First-principles data

formula, space group, case, theory, remark, heat of formation [eV/atom], measured
YbMg2Sb2, P-3m1, -, DFT-PBEsol, doubtful, -0.72, -
monoclinic Ni2GeSi, P21/m, -, RPBE, doubtful: it includes the strain energy of another functional's geometry, -0.31, -
rhombohedral magnesium gallium aluminum oxide Mg2GaAl3O8, R-3m, -, SevenNet-0 (machine-learned potential), -, -2.80, -
SrGe2, P-3m1, -, PET-OMat-S (machine-learned potential), -, -0.51, -
tetragonal barium strontium bismuth antimonide BaSrBi3Sb3, P-4m2, -, DFT-PBEsol, -, -0.48, -
orthorhombic FePt2Ni intermetallic, Pmmm, -, MACE-MPA-0 (machine-learned potential), -, -0.20, -
orthorhombic SnPb4SeTe2S2, Imm2, -, MS2, doubtful: it includes the strain energy of another functional's geometry, -0.39, -
monoclinic Hf2Te3S3, Pm, "two-dimensional (2D) nanosheet, 1-layer slab", PET-MAD-S 1.6 (machine-learned potential), doubtful: it includes the strain energy of another functional's geometry, -0.97, -
orthorhombic Nb2AsP, Imm2, -, DFT-PBE, doubtful: it includes the strain energy of another functional's geometry, -0.85, -
monoclinic SnVS2Se2, Pm, -, DFT (LDA), doubtful: it includes the strain energy of another functional's geometry, -0.56, -
Hf2TaNb2C5, C2/m, -, WC, doubtful: it includes the strain energy of another functional's geometry, -0.83, -
monoclinic barium palladium mercury oxide Ba2Pd7Hg3O14, C2/m, -, WC, doubtful: it includes the strain energy of another functional's geometry, -0.97, -
MnP-type PdGe, Pnma, -, MACE-MPA-0 (machine-learned potential), -, -0.46, -
trigonal Sn2GeSi, P3m1, -, DFT (LDA), doubtful: it includes the strain energy of another functional's geometry, 0.19, -
fluorite-type Sn2Pt, -, -, AM05, doubtful: it includes the strain energy of another functional's geometry, -0.47, -
orthorhombic InCuSTe, I212121, -, PET-OMat-S+D3(BJ) (machine-learned potential), -, -0.33, -
AlGa2F9, P-3m1, -, DFT-PBEsol, -, -2.93, -
monoclinic GaAl3In2Sb2As4, C2, -, DFT-PBEsol, -, -0.22, -
Ge4S3Se5, C2, -, DFT-PBE, -, -0.28, -
rhombohedral yttrium aluminum nitride YAlN2, R-3m, -, revTPSS, doubtful: it includes the strain energy of another functional's geometry, -1.33, -
tetragonal PbSnSi2Ge4, I-4, -, DFT-PBE, -, 0.11, -
HfZrTiNi3Sn3, Cm, -, SevenNet-0 (machine-learned potential), -, -0.60, -
rhombohedral BiAlO3, R3c, -, DFT-PBEsol, -, -2.21, -
α-germanium telluride, R3m, -, RPBE, doubtful: it includes the strain energy of another functional's geometry, -0.04, formation enthalpy = -33.4 kJ/mol (298 K)